Calculations on oxygen vacancy with incorporated hydrogen near the interface between amorphous Al2O3 and the amorphous In3GaZn2O8 beneath it (in the amorphous Al2O3, 1.3 Å away from interface 1) with r2SCAN (remark: one site in one model; the defect moves or rebonds away from this site; a lower state of another sort isn't counted; a lower structure may be missing; the passivant doesn't stay bonded at the defect; binding against interstitial H probably comes from the glass's unlike sites, not an attraction; includes a wider rearrangement of the stack; not checked against measurements) yield a binding energy of H relative to interstitial H at 5.8 Å into the amorphous Al2O3, positive for bound, E_F at the a-In3GaZn2O8 midgap of 0.70 eV.